Computed values

According to DFT (r2SCAN), a substrate-free layer, 2.25 nm thick, parallel to the (010) plane of TiSi₂ (Cmcm, no. 63) (16 atomic layers thick, Si surface and Ti subsurface layers 1.99 Å apart on each side before relaxation, [100] transport at 300 K, resolved by projection onto atom-centered spheres) has a proportion of the total ballistic conductance G_bal in atomic plane 1 from the top (a plane of silicon) of 10.1 %, a proportion of the total ballistic conductance G_bal in atomic plane 2 from the top (a plane of titanium) of 14.3 %, a proportion of the total ballistic conductance G_bal in atomic plane 3 from the top (a plane of silicon) of 1.2 %, a proportion of the total ballistic conductance G_bal in atomic plane 4 from the top (a plane of silicon) of 0.9 %, a proportion of the total ballistic conductance G_bal in atomic plane 5 from the top (a plane of titanium) of 10.7 % and a proportion of the total ballistic conductance G_bal in atomic plane 6 from the top (a plane of silicon) of 2.0 %.

At the DFT (r2SCAN) level, a substrate-free layer, 1.1 nm thick, parallel to the (100) plane of CuAl₂ (I4/mcm, no. 140) (11-layer slab, Al-terminated on both sides, outermost Al–Al interlayer spacing 1.09 Å before relaxation, ordered N adlayer on the top surface at 3.5 atoms/nm², transport along [001] at 300 K, projected onto atomic spheres) (remark: partly reconstructed from the ideal cut) shows a ballistic conductance fraction on the N adatoms of 4.2 %, a proportion of the total ballistic conductance G_bal in atomic plane 1 from the top (a plane of aluminum) of 7.6 %, a proportion of the total ballistic conductance G_bal in atomic plane 2 from the top (a plane of aluminum) of 4.5 %, a proportion of the total ballistic conductance G_bal in atomic plane 3 from the top (a plane of copper) of 16.5 %, a proportion of the total ballistic conductance G_bal in atomic plane 4 from the top (a plane of aluminum) of 5.9 % and a proportion of the total ballistic conductance G_bal in atomic plane 5 from the top (a plane of aluminum) of 6.6 %.